DFT results

## zinc-blende ZnS(110), with one H2S for each top Zn, a third of them split into SH and H, reaction S-H* + TiCl4 → S-TiCl3* + HCl (first ligand exchange), surface supercell of 1.22 nm²
ωB97M-V//r²SCAN+rVV10 results
remark: not checked against measurements; the reference surface relaxed to a lower form
reactant adsorption energy (negative if bound): -0.70 eV
reaction energy from separated reactants to separated products: 0.00 eV
ΔE_rxn from the separated reactants to the separated products, at the most favourable site found: -0.20 eV
E_rxn with the gaseous product still adsorbed, relative to the separated reactants: -0.33 eV
energy required to desorb the gaseous product: 0.33 eV

## ScN (scandium mononitride) (Fm-3m), cleavage fracture on (100) planes, both surfaces Sc–N terminated, initial interplanar distance 2.25 Å at the cleavage plane
r²SCAN results
rigid decohesion energy at an opening of 1.4 Å: 2.187 J/m2
rigid decohesion energy at an opening of 1.9 Å: 2.486 J/m2
rigid decohesion energy at an opening of 2.6 Å: 2.665 J/m2
rigid decohesion energy at an opening of 3.6 Å: 2.742 J/m2
unrelaxed cleavage energy at full separation: 2.763 J/m2

## OH-terminated α-cristobalite SiO2(101) bearing 4.9 single Si–OH groups per square nanometer, C atom (in C12H21O5Ti; bonded to 3 H and C; C-C 1.51 Å; one of 4 alike) of the adsorbed product of the step O-Ti(C5Me5)(OMe)2* + O3 → O-Ti(OMe)2(C5Me5O3)* (earlier: Ti(C5Me5)(OMe)3 binds at O-H and loses OMe as MeOH), areal coverage of 0.61 per square nanometer
r²SCAN on r²SCAN+rVV10 geometries results
remark: the product may have lower forms
initial-state Bader charge of C (no core hole): -0.03 e
QTAIM charge of C in the presence of the core hole, including the hole's charge: -1.13 e
increase in the adsorbate's Bader electron population with the core hole (an overestimate of the charge transfer): 0.05
range of initial-state C 1s core-level shifts among like atoms (max − min): 0.49 eV

## sinoite (disilicon dinitride oxide), Cr_{Si} center, charge +1, spin 1/2, about C1 symmetry, nucleus: Si with 1 O at 1.61 Å and 3 N at 1.71 to 1.76 Å, 2.97 Å from the atom with the most spin
HSE06 results
∫(ρ↑ − ρ↓) dV over the atom's Voronoi cell: 0.004 electrons
s contribution to the site's PAW-sphere spin magnetisation: 0.002 electrons
l = 1 component of the spin population in the atom's PAW sphere: 0.003 electrons

## gas-phase protolysis Pt(CH3)3Cp + HI → Pt(CH3)3I + CpH
r²SCAN-D4//ωB97X-D3(BJ) results
remark: the same calculation in ωB97M-V missed its lab check on activation energies
enthalpy of the singlet transition state relative to the separated reactants at 298 K: 44.2 kJ/mol

## anatase titania, Y_{Ti}–F_{O}, charge +1, spin 1/2, about C2v symmetry, nucleus: O with 3 Ti at 1.92 to 1.99 Å, 2.69 Å from the atom with the most spin, mean of 4 alike
PBEsol on HSE06 geometries results
remark: a lower, rearranged state exists; the sign means little, as η is near 1
e²qQ/h for ¹⁷O: 1.12 MHz

## amorphous ternary oxide containing indium and zinc in a mole ratio of 1 to 1, Zn atom (neighbours O at 1.87, 1.87 and 1.93 Å; nearest metal In at 3.04 Å; 2.4 Å from the defect) at an O vacancy (charge +2; the missing O was bonded to 2 In and 2 Zn; nearest metals Zn at 2.4 Å, In at 2.5 Å, Zn at 2.7 Å, In at 2.8 Å and Zn at 2.9 Å)
r²SCAN results
remark: not checked against measurements; a learned potential made the glass; without the cell's charged background, about 0.2 eV higher per unit of positive charge; with the core hole its sign may differ
initial-state zinc 1s core-electron binding energy minus its mean value in the film without defects: 1.05 eV
initial-state Zn 1s core-level shift (CLS) from the same atom's binding energy in the pristine structure: 1.05 eV

## β-phase Si3N4(0001) at coverages of 6.0 NH2 nm⁻² and 6.0 NH nm⁻², reaction B-N-H* + SiH2Cl2 → B-N-SiH2Cl* + HCl (next cycle's ligand exchange; following N-H* + BCl3 → N-BCl2* + HCl and then N-BCl2* + NH3 → N-BCl(NH2)* + HCl and then N-BCl(NH2)* + NH3 → N-B(NH2)2* + HCl; the grafted B is bonded to one NH of the surface), simulation cell of area 1.50 nm²
r²SCAN+rVV10 results
remark: not checked against measurements
E_ads before reaction (negative = bound): -0.67 eV
reaction energy from separated reactants to separated products: 0.24 eV
energy of the separated products relative to the separated reactants for the best site identified: 0.13 eV
net energy change for adsorption plus surface reaction, starting from separated reactants and excluding product desorption: -0.96 eV
ΔE_des (gaseous product): 1.20 eV